Calculated properties

compound  system  functional  remark  Voronoi spin population of the atom [electrons]
Si  substitutional sulfur, charge +1, spin 1/2, about C3v symmetry, nucleus: Si with 4 Si at 2.36 Å, 5.87 Å from the atom with the most spin, mean of 9 alike  DD-PBE0 on HSE06 geometries  -  0.006
beta-Si3N4  nitrogen-site antimony, charge +1, spin 1/2, on the N site with 3 Si at a mean 1.74 Å, about Cs symmetry, nucleus: Si with 3 N at 1.72 to 1.77 Å and 1 Sb at 2.41 Å, 2.41 Å from the atom with the most spin, mean of 2 alike  DD-PBE0 on HSE06 geometries  this charge is never the stable one  0.017